Calculations on ThSe2 in P-62m with DFT (r2SCAN) (remark: without LO-TO splitting) yield a highest-frequency Γ mode without LO–TO splitting of 215 1/cm. Calculations on hexagonal LiEr3SiS7 in P63, hexagonal with r²SCAN+rVV10 (remark: without LO-TO splitting) yield a highest-frequency Γ mode without LO–TO splitting of 556 1/cm. With DFT (r2SCAN), we obtain for orthorhombic GeOsS in Pmn21, orthorhombic (remark: without LO-TO splitting) a highest-frequency Γ mode without LO–TO splitting of 447 1/cm. With DFT (r2SCAN), we obtain for trigonal Li2SrMgSb2 in P-3m1, trigonal (remark: without LO-TO splitting) a highest-frequency Γ mode without LO–TO splitting of 384 1/cm.